DFT results

Q: What does r²SCAN give for the (100) surface of PdAu2Sn6 (space group C2/m) (15.1 Å film)?
A: The surface energy σ is 0.69 J m⁻².

Q: What does PET-MAD-S 1.6 (machine-learned potential) give for the (010) surface of TlCNS (space group Pbcm, no. 57) (10.0 Å thick film)?
A: The surface energy σ is 0.18 J m⁻².